First-principles data

We ran r²SCAN+U on NiAl2GeO6 [R3] and found that its E_f is -2.50 eV atom⁻¹. When Mg2SeS [P-6m2] is calculated with r²SCAN+rVV10, the E_f is -1.55 eV atom⁻¹. We ran r²SCAN on AsO₆TeTl [Imma] and found that its E_f is -1.12 eV atom⁻¹. When Pd₂SbTe₃ [Cm] is calculated with r²SCAN+rVV10, the E_f is -0.34 eV atom⁻¹. We ran r²SCAN on Ca₂HgO₄ [C2/m] and found that its E_f is -2.01 eV atom⁻¹. We ran r²SCAN+rVV10 on KBaBi(BO3)2 [R-3m] and found that its E_f is -2.43 eV atom⁻¹. When Ba₂Si₂Te [Fd-3m] is calculated with r²SCAN, the E_f is -0.88 eV atom⁻¹. When Ca₅Ga₁₈La₆O₆PdS₃₆ [P1] is calculated with HSE, the E_f is -1.54 eV atom⁻¹. We ran r²SCAN+D4 on GeTe₂ (germanium ditelluride) [P3m1] and found that its E_f is 0.00 eV atom⁻¹. We ran r²SCAN+rVV10 on Cs3Ba2Nb2O8 [Cmcm] and found that its E_f is -2.70 eV atom⁻¹. We ran r²SCANh on PbLa7GaAl7O24 [P1] and found that its E_f is -3.36 eV atom⁻¹. We ran optB86b-vdW on WSeS [P321] and found that its E_f is -0.70 eV atom⁻¹. When HfO₈Ti₃ [P-4m2] is calculated with r²SCAN+U, the E_f is -3.42 eV atom⁻¹. When MnTi3Te6 [R-3] is calculated with r²SCAN, the E_f is -0.79 eV atom⁻¹. We ran r²SCAN on Pt₂Zn [P2/m] and found that its E_f is -0.43 eV atom⁻¹. When Ce2CuGa3 [P6/mmm] is calculated with r²SCAN, the E_f is -0.58 eV atom⁻¹. When F₂IPr [R-3m] is calculated with r²SCAN+rVV10, the E_f is -3.58 eV atom⁻¹. When Ca₂GeO₆Ti [P2₁/c] is calculated with r²SCAN, the E_f is -2.98 eV atom⁻¹. We ran GGA-PBEsol on N₂NaO₂Zr₃ [R-3m] and found that its E_f is -2.28 eV atom⁻¹. We ran r²SCAN on AsBr₂La₈LuS₈SbSc₇Se₁₂ [P1] and found that its E_f is -2.16 eV atom⁻¹. When As₂OSr₃ [P4/mbm] is calculated with r²SCAN+rVV10, the E_f is -1.84 eV atom⁻¹. We ran r²SCAN on K₂Os₄P₂Si₂Th [I4/mmm] and found that its E_f is -0.57 eV atom⁻¹. When HfInLiSe₆Te [C2] is calculated with r²SCAN+rVV10, the E_f is -0.83 eV atom⁻¹. When CsSc4FeOsTe2 [Pmm2] is calculated with r²SCAN, the E_f is -0.81 eV atom⁻¹. When AgCu2SbSe4 [I-42m] is calculated with r²SCAN, the E_f is -0.21 eV atom⁻¹. When ZrGa2 [I41/amd] is calculated with r²SCAN, the E_f is -0.61 eV atom⁻¹. When IrSe₃Y [Pnma] is calculated with r²SCAN, the E_f is -1.22 eV atom⁻¹. When Ba₂Ca₂Cu₃O₈ [I4/mmm] is calculated with r²SCAN, the E_f is -1.97 eV atom⁻¹. When Al₃Li₂Mn₂ [I4/mmm] is calculated with r²SCAN, the E_f is -0.23 eV atom⁻¹. We ran GGA-PBEsol on AsC₂Ti₃ [P6₃/mmc] and found that its E_f is -0.97 eV atom⁻¹. When Ca₂LaO₆Ta [R3] is calculated with r²SCAN, the E_f is -3.42 eV atom⁻¹. When Pd₅RuTe₄ [C2] is calculated with r²SCAN, the E_f is -0.29 eV atom⁻¹.